Within r2SCAN meta-GGA, HfTi₂Ni₉ [P4/mmm, no. 123] is found to have a theoretical density of 9.41 g/cm3, an energy above the convex hull of competing phases of 27 meV atom⁻¹, a cohesive energy of 5.25 eV/atom and a Fermi-level density of states of 0.16 per eV per atom.
Within r²SCAN+rVV10, CsHSO₄·H₂O [P2₁, no. 4] is found to have a theoretical density of 3.20 g/cm3, an energy above the convex hull of competing phases of 12 meV atom⁻¹ and a cohesive energy of 4.02 eV/atom.
Within r2SCAN meta-GGA, Ba₂Mn₃As₄ [Ibam, no. 72] is found to have a theoretical density of 5.55 g/cm3, an energy above the convex hull of competing phases of 102 meV atom⁻¹, a cohesive energy of 3.69 eV/atom and a Fermi-level density of states of 0.28 per eV per atom.
RbAuC₂ [P4/mmm, no. 123] was studied in r2SCAN meta-GGA, where its theoretical density equals 4.86 g/cm3, its energy above the convex hull of competing phases equals 309 meV atom⁻¹ and its cohesive energy equals 4.72 eV/atom.
Cs₃HgBr₅ [I4/mcm, no. 140] was studied in r²SCAN+rVV10, where its theoretical density equals 4.72 g/cm3, its energy above the convex hull of competing phases equals -2 meV atom⁻¹ and its cohesive energy equals 2.74 eV/atom.
Within rev-vdW-DF2, SnO [P2₁/c, no. 14] is found to have a theoretical density of 5.56 g/cm3. In the lab, SnO (tetragonal, P4/nmm) shows a density of 6.446 g/cm³ (273 K).
Cs2AgAuCl6 [P4/mmm] was studied in HSEsol, where its theoretical density equals 4.54 g/cm3 and its energy above the convex hull of competing phases equals 39 meV atom⁻¹.
Rb₂SnAs₂ [Ibam, no. 72] was studied in r²SCAN+rVV10, where its theoretical density equals 4.07 g/cm3, its energy above the convex hull of competing phases equals -7 meV atom⁻¹ and its cohesive energy equals 2.80 eV/atom.
Within r2SCAN meta-GGA, GdURu₆C₂ [Fm3̄m, no. 225] is found to have a theoretical density of 12.00 g/cm3, a cohesive energy of 6.46 eV/atom and a Fermi-level density of states of 0.66 per eV per atom.
CsRbPt [F4̄3m, no. 216] was studied in r2SCAN meta-GGA, where its theoretical density equals 5.38 g/cm3 and its cohesive energy equals 2.43 eV/atom.
Within r2SCAN meta-GGA, KSr₄B₃N₆ [Im3̄m, no. 229] is found to have a theoretical density of 3.63 g/cm3, an energy above the convex hull of competing phases of 20 meV atom⁻¹ and a cohesive energy of 5.11 eV/atom.
Within r²SCAN+rVV10, TlTmTe₂ [P6₃/mmc, no. 194] is found to have a theoretical density of 7.85 g/cm3. Experimentally, TlTmTe2 (α-NaFeO2 type, R-3m) has a density of 7.58 g/cm³ (X-ray density).
TiVSb [P63/mmc] was studied in r2SCAN meta-GGA, where its theoretical density equals 6.87 g/cm3, its energy above the convex hull of competing phases equals 129 meV atom⁻¹, its cohesive energy equals 4.28 eV/atom and its Fermi-level density of states equals 0.53 per eV per atom.
A15 Mo₃Be was studied in DFT (PBE), where its theoretical density equals 8.70 g/cm3, its energy above the convex hull of competing phases equals 117 meV atom⁻¹, its cohesive energy equals 5.67 eV/atom and its Fermi-level density of states equals 0.82 per eV per atom. Measurements on it find a density of 8.425 g/cm³ (X-ray density).
Within r2SCAN meta-GGA, K₃Ti₄F₁₈ [R3, no. 146] is found to have a theoretical density of 2.90 g/cm3, an energy above the convex hull of competing phases of 24 meV atom⁻¹, a cohesive energy of 5.06 eV/atom and a Fermi-level density of states of 0.36 per eV per atom.
Within r2SCAN meta-GGA, BaRh₃PbP₂ [R3̄m, no. 166] is found to have a theoretical density of 7.47 g/cm3, an energy above the convex hull of competing phases of 403 meV atom⁻¹, a cohesive energy of 4.48 eV/atom and a Fermi-level density of states of 0.79 per eV per atom.
cubic LaTiO3 [Pm-3m] was studied in r2SCAN meta-GGA, where its theoretical density equals 6.41 g/cm3, its energy above the convex hull of competing phases equals 42 meV atom⁻¹, its cohesive energy equals 6.91 eV/atom and its Fermi-level density of states equals 0.41 per eV per atom.
RbCaRu₄SiAs₃ [I4/mmm, no. 139] was studied in r2SCAN meta-GGA, where its theoretical density equals 6.43 g/cm3, its energy above the convex hull of competing phases equals -23 meV atom⁻¹, its cohesive energy equals 4.80 eV/atom and its Fermi-level density of states equals 0.21 per eV per atom.
Within DFT (PBE), Mg₂In₂Te₅ [C2, no. 5] is found to have a theoretical density of 4.61 g/cm3, an energy above the convex hull of competing phases of 18 meV atom⁻¹ and a cohesive energy of 2.75 eV/atom.
LiLaO2 [P3m1] was studied in r2SCAN meta-GGA, where its theoretical density equals 4.72 g/cm3, its energy above the convex hull of competing phases equals 151 meV atom⁻¹ and its cohesive energy equals 5.69 eV/atom.
Within r2SCAN meta-GGA, Ce₄Ni₁₅Al₅ [P2/m, no. 10] is found to have a theoretical density of 7.60 g/cm3, an energy above the convex hull of competing phases of 20 meV atom⁻¹, a cohesive energy of 4.79 eV/atom and a Fermi-level density of states of 1.01 per eV per atom.
Sc₂CoNiGa₂ [P2₁/m, no. 11] (ISPIN = 1) was studied in DFT (PBE), where its theoretical density equals 6.11 g/cm3, its cohesive energy equals 4.47 eV/atom and its Fermi-level density of states equals 0.57 per eV per atom.
K2SiO3 [Cmc21] was studied in DFT (PBE), where its theoretical density equals 2.46 g/cm3, its energy above the convex hull of competing phases equals 14 meV atom⁻¹ and its cohesive energy equals 4.92 eV/atom. As measured, K2SiO3 (orthorhombic) has a density of 2.417 g/cm³.
Ra11VO13 [P4/mmm] was studied in r²SCAN+U, where its theoretical density equals 8.49 g/cm3, its energy above the convex hull of competing phases equals 40 meV atom⁻¹ and its Fermi-level density of states equals 0.03 per eV per atom.